We ran LDA on GaAl2N3 [No. 119] (ε_biax = -3% in the (001) plane, all other strains zero) (remark: doubtful) and found that its hole conductivity effective mass (directional harmonic mean) is 0.661 mₑ.